DFT results

crystal	space group	functional	conduction-band effective mass [m_0]
rhombohedral Ba2AgO2Cl	#166	r²SCAN+rVV10	1.20
orthorhombic CaAl2S4	#70	r2SCAN	0.74
tetragonal Ba2IrH5	#107	r2SCAN	1.00
Ag(AsF6)F	Imma	r2SCAN	2.20
orthorhombic LiGe3P3	#26	r2SCAN	0.36
tetragonal AgPdPtF6	#102	r2SCAN	1.60
orthorhombic KAuO2	#47	r2SCAN	0.85
cubic KMnCl3	-	r²SCAN+U	0.93
orthorhombic SrCaMnSe3	#63	r²SCAN+rVV10	0.64
K2CeNb5O15	P4/mbm	r²SCAN+U	1.10
trigonal CoRe2O8	#164	r²SCAN+U+rVV10	6.30
triclinic Cd3(AsO4)2	#2	r2SCAN	0.30